Crystal; Case; Theory; Result
second transition state (TS2) on the pathway in which HF2⁻ attacks Ga(OH)2(H2O)-NHGa(OH)2(H2O) (a cluster representing GaN) in water and breaks its Ga–N bond; "3 further explicit waters, etchant at 1 mol/L, a path on which the metal first binds the new group; at this point: Ga-F forms and 2 H transfers"; ωB97M-V/SMD//B3LYP-D4; "Wiberg bond order (WBO) of the gallium–nitrogen bond to the leaving group 0.54; charge of the central Ga in Knizia's intrinsic atomic orbital scheme 1.35 e; IAO charge on the leaving N -0.95 e; Ga-F WBO (bond being formed) 0.14"
first intermediate in the aqueous cleavage of the Ga-N bond of Ga(OH)2(H2O)-NHGa(OH)2(H2O) (a cluster model of GaN) by oxalic acid; "3 further explicit waters, etchant at 1 mol/L, a path on which the metal first binds the new group; at this point: with the bond whole and a new group other than water on the metal"; ωB97M-V/SMD//B3LYP-D4; "Wiberg bond order (WBO) of the gallium–nitrogen bond to the leaving group 0.52; charge of the central Ga in Knizia's intrinsic atomic orbital scheme 1.34 e; IAO charge on the leaving N -0.95 e"